Computed values

Calculations on AlCa3O in No. 221 with DFT (r2SCAN) yield a volume of 22 Å³ per atom.

Calculations on Al2In2N3As in No. 6 (-3% equibiaxial strain in (001)) with PET-MAD-S 1.6 (machine-learned potential) yield a lowest optical phonon at the zone centre (negative if imaginary) of 64.09 cm⁻¹.

Calculations on InAu in No. 141 with WC yield a density of states within about 0.2 eV of the Fermi level of 0.394 states/eV per atom and a mean Fermi velocity of 10.14 10⁵ m/s.

With SevenNet-0 (machine-learned potential), we obtain for AlGa2InP4 in No. 121 a formation energy of -0.4 eV per atom.

Calculations on PdFe2 in No. 227 with PET-OMat-S (machine-learned potential) yield a volume of 13 Å³ per atom.

With hybrid DFT (HSE06), we obtain for zinc-blende MnN in F-43m (remark: without LO-TO splitting) a highest zone-center phonon frequency of 512 cm⁻¹.

With WC, we obtain for Au2Sb in No. 225 a density of states within about 0.2 eV of the Fermi level of 0.329 states/eV per atom and a mean Fermi velocity of 8.530 10⁵ m/s.

Calculations on MnS2 in No. 166 (+1.2% equibiaxial strain in (0001)) with hybrid DFT (HSE06) yield a largest spin moment on one atom of 3.439 μB. In experiments on unstrained MnS2 (Pa-3), the ordered moment is 5 μB (for Mn, 4.2 K).

With r2SCAN+D3(BJ), we obtain for RbNaZnO2 in C2/c a hole mass (harmonic mean over directions) of 1.612 m_e.

With DD-RSH-CAM, we obtain for PtRb2O2 in No. 71 a calculated smallest direct gap of 4.976 eV.

With DFT (r2SCAN), we obtain for HgBeS2 in No. 115 a density of 5.810 g/cm³, a mean distance to the nearest neighbour of 2.254 Å, a mean distance from Be to its 4 nearest neighbours of 2.157 Å and a mean distance from Hg to its 4 nearest neighbours of 2.544 Å.

Calculations on 2H-AlAgO2 (+3% axial strain along [0001] at fixed cross-section) with HISS yield a calculated smallest direct gap of 4.324 eV.

Calculations on Ba4PoTe3 in No. 221 with optB86b-vdW yield a calculated smallest direct gap of 1.516 eV.

With DFT (r2SCAN), we obtain for CrTa2Ti in No. 123 a volume of 16 Å³ per atom.

Calculations on V3HfSi2C6 in No. 156 with DFT (PBEsol) yield a formation energy of 0.1 eV per atom.

Calculations on GaAl2Ni3Fe3Ta3 in No. 44 with MS-PBEl (remark: doubtful: it includes the strain energy of another functional's geometry) yield an energy of mixing from TaFeNiAl and TaFeNiGa in the F-43m structure of -0.788 meV/atom.

With DFT (PBEsol), we obtain for Ti5S4 in No. 87 a formation energy of -1.4 eV per atom.

Calculations on Zr4NiSn in I422 with DFT (r2SCAN) (remark: doubtful) yield a resistivity from phonons at 300 K (in the basal plane) of 269.2 μΩ cm, a resistivity from phonons at 300 K (along c) of 85.11 μΩ cm, an electron-phonon coupling constant λ of 1.147 and an electrons' mean free path at 300 K of 1.451 nm.

Calculations on In5GaSb6 in P3m1 with DFT (r2SCAN) yield a lowest optical phonon at the zone centre (negative if imaginary) of 23.41 cm⁻¹, a mean lattice thermal conductivity at 300 K of 10.19 W/(m K), a lattice thermal conductivity across the c axis at 300 K of 10.91 W/(m K) and a mean lattice thermal conductivity at 300 K with a single isotope of each element of 10.25 W/(m K).

Calculations on TlLiKSb in No. 160 with DFT (r2SCAN) yield a density of 4.764 g/cm³, a mean distance to the nearest neighbour of 3.084 Å, a lattice constant a of 4.736 Å, a lattice constant c of 20.03 Å and a mean distance from the K site to its 11 nearest neighbours of 3.786 Å.

Calculations on Cd4SSeTe2 in P3m1 with PBEsol+D3(BJ) yield a bulk modulus of 57 GPa.

Calculations on Nb3ZrN4 in No. 139 with HSEsol yield a calculated band gap of 0.0 eV.

With MGGAC, we obtain for BeHgPb2As4 in I-42m a calculated band gap of 0.0 eV.

With DFT (PBEsol), we obtain for AlPtRuTi in No. 99 an elastic Debye temperature of 388.8 K.